Simulation summary

We ran r2SCAN+D3(BJ) on Y3In3TiS8 (R-3m) (remark: doubtful: the k-points may have missed a band edge, or a crossing of bands) and found that its calculated HOMO-LUMO energy gap ΔEHL is 0.088 eV.

We ran HSE06 on N-site C (site 3 of 4) in Al3Sc5N8 (#166) (C doping level: 12.5%) and found that its calculated HOMO-LUMO energy gap ΔEHL is 0.000 eV.